Simulation summary

LuO$_{9}$Sc$_{2}$Y$_{3}$ [P3m1, No. 156] was studied in GGA-PBEsol, where its average volume per atom equals 12 Å³/atom.
Within r²SCAN, fergusonite lanthanum niobate [C2/c, No. 15] (+2.25% shear, axes [100] and [010]) (remark: doubtful) is found to have a m$_{h}$* (harmonic average over directions) of 1.857 mₑ.
Within GGA-PBEsol, CrRh$_{3}$ [Pm$\bar{3}$m, No. 221] (+1.2% uniaxial deformation along [111]) is found to have an average volume per atom of 13 Å³/atom.
Within GGA-PBEsol, BaGe7P10 [P1] is found to have a formation energy per atom of -0.1 eV per atom.
SrMg2Hg6 [Immm] was studied in r²SCAN, where its formation energy per atom equals -0.3 eV per atom.
AsFO [P2$_{1}$, No. 4] (relaxed from P21) was studied in PBEsol+D3(BJ), where its bulk modulus B equals 23 GPa.
Within PBEsol+SOC, CoNi$_{3}$ [P$\bar{6}$m2, No. 187] (remark: doubtful: the average over energy may be far from the value at the Fermi level itself, and can even change the other way) is found to have a density of electronic states g(E) within roughly 0.2 eV on either side of the Fermi level of 1.446 states/eV per atom.
Within optB88-vdW, Pt$_{2}$Se$_{3}$Te$_{3}$Ti [P3m1, No. 156] is found to have a formation energy per atom of -0.5 eV per atom.